Simulation summary

According to CCSD(T)//ωB97X-D3(BJ), the gas-phase dissociation Rh(acac) → Rh + acac (acac: acetylacetonato) (remark: not checked against measurements; a ground state's spin is unsure; an atom's spin-orbit lowering may be too small) has a bond cleavage energy at 0 K of 3.35 eV.

At the HSE06 level, titanium substituting for silicon paired with nitrogen substituting for carbon in 4H-SiC (4H polytype, charge 0, spin 1/2, on the hexagonal site of C and the quasi-cubic site of Si, about Cs symmetry, nucleus: Si with 1 N at 1.83 Å and 3 C at 1.86 to 1.89 Å, 3.0 Å from the atom with the most spin) (remark: the isotropic part lacks core polarization) shows a ²⁹Si A-tensor principal component of least magnitude of -22.6 MHz, a middle principal silicon-29 HFC value by magnitude of -23.1 MHz and a ²⁹Si principal hyperfine coupling constant of largest magnitude of -24.4 MHz.

According to rev-vdW-DF2, the H adatom on the Si-terminated ZrSi2(021) surface (lattice axes ordered c < a < b, 1.6 H/nm², energetically most favourable site) has a maximum host-atom displacement of 0.19 Å and an energy cost of distorting the host lattice of 0.08 eV.

At the rev-vdW-DF2 level, CH2CH2NH2(ads) on CoSi2(110) with Co/Si termination shows a net charge of the adsorbed species by Bader analysis of -0.49 e, a work function change upon adsorption at one adsorbate per 1.21 nm² of -0.88 eV and a highest harmonic vibrational frequency of the adsorbate of 3409 cm⁻¹.

According to r2SCAN, P occupying Ru sites at the coincidence-lattice interface of RuAl(110) against Ti-terminated TiN(111) (substitutional at the most loosely packed Ru site, 1.64 nm² per solute, 13:21 supercell matching, rotation 11.3°, in-plane strain in TiN of 1.7% and -1.2%) (remark: not checked against measurements; an idealized interface, with no sites tried inside the TiN; a lower, rearranged form isn't counted) has an energy change on moving the solute from a substitutional site in bulk RuAl to the segregation site of -0.55 eV.

At the HSE06 level, a Si vacancy decorated with 2 H near the a-SiO2/a-InGaZnO4 heterointerface (depth in a-SiO2 = 1.8 Å, relative to interface 1) (remark: one site in one model; includes a wider rearrangement of the stack; this method missed its lab check) shows a (+2/0) charge transition level above the a-InGaZnO4 VBM of 1.59 eV.

According to PBEsol, polar orthorhombic (Pca21) ZrO2 with Nd on 6.25% of the cation sites and compensating vacancies on 1.56% of the O sites ((001) film at -2% biaxial strain, one quasi-random Zr30Nd2O63 cell, uniform polarization reversal with the polar and spacer layers swapping roles) (remark: not checked against measurements) has a switching barrier Eb of 35.1 meV per formula unit, an energy of the polarization-reversed state with respect to the starting state, for a fixed dopant arrangement of 29.0 meV per formula unit and a c-axis spontaneous polarization, half the polarization change on switching of 52.0 μC/cm².

At the transition-state theory on RPBE//r2SCAN+rVV10 level, the etch step HF(g) → F (on 1 Ti) + H (on 1 O), with the surface's Ti-F formed (HF splitting its H-F bond, starting over Ti and O) on fluorinated TiO2 anatase (001) with on-top F at 4.7 per nm² (1.28 nm² supercell) (remark: not checked against measurements) shows a common logarithm of the reaction frequency per free site in s⁻¹ at 250 °C, gas supplied at 1 Torr of -0.4 and a common logarithm of the reaction frequency per free site in s⁻¹ at 600 °C, gas supplied at 1 Torr of 1.0.

At the RPBE ΔSCF on r2SCAN+rVV10 geometries level, a surface Al atom (bonded to 6 Al, and to N of the adsorbate; 0.6 Å above the adsorbate-free surface's top heavy atom; one of 2 alike) beside intact adsorbed Zr(NMe2)4 on pristine Al(111) (at a coverage of 0.91/nm²) (remark: its lab check passed, but had no case like this) shows an Al 2p3/2 core-level binding energy relative to EF (calibrated against one experimental peak) of 72.96 eV and a ΔBE(Al 2p3/2) vs. the substrate peak of 0.31 eV.

At the PBEsol on r2SCAN geometries level, K dissolved in cubic Mo3Al in Pm-3n (chemical potentials bounded by the elemental phases or spontaneous vacancy formation, competing compounds not considered) (remark: the same calculation in r2SCAN missed its lab check) shows an equilibrium Ea for Mo-vacancy-assisted diffusion from the ground-state site, Mo-rich of 5.54 eV and a Q (V_Mo mechanism, equilibrium, Al-rich, from the most stable site) of 5.22 eV.

According to r2SCAN, C on Si's site near the interface of SiO2 on 4H-SiC(1-100) (5.8 Å into the amorphous SiO2 from interface 1, at a site bonded to 4 O) (remark: one site in one model; shallow levels aren't counted; includes a wider rearrangement of the stack) has a stable charge state across the 4H-SiC band gap of 0.00 e.

At the r2SCAN+rVV10//rev-vdW-DF2 level, atomic Cl adsorbed on Ru/Si-terminated CsCl-type RuSi(110) precovered with 7.2 Cl per nm² (0.97 nm² cell) (remark: the same calculation in rev-vdW-DF2 missed its lab check on clean surfaces) shows a binding energy to the surface (negative if bound) of -2.73 eV and an adsorption energy relative to that on the clean surface (positive = destabilized) of 0.33 eV.